Computed values

ScHf$_2$Zn$_9$ (#166); r2SCAN; μ_Sc: 0.17 Bohr magnetons; μ_Hf: 0.41 Bohr magnetons
Co$_5$NiAl$_6$ (#65); r2SCAN; μ_Ni: 0.15 Bohr magnetons
C$_{16}$H$_{14}$CoN$_8$ (#14); r2SCAN+rVV10; μ_Co: 2.58 Bohr magnetons
Na$_2$CuPuCl$_8$ (#2); r2SCAN+rVV10; μ_Cu: -0.58 Bohr magnetons; μ_Pu: 3.86 Bohr magnetons
Rb₃Y₂UTe₆ (C2/m); r2SCAN+rVV10; μ_U: 2.82 Bohr magnetons
MoMn3Pt12 (P4/mmm); r2SCAN; μ_Mo: 0.65 Bohr magnetons
La$_4$NiS$_7$ (#12); r2SCAN; μ_Ni: 0.46 Bohr magnetons
CuPd2PtO6 (Cmmm); r2SCAN+U; μ_Cu: 0.65 Bohr magnetons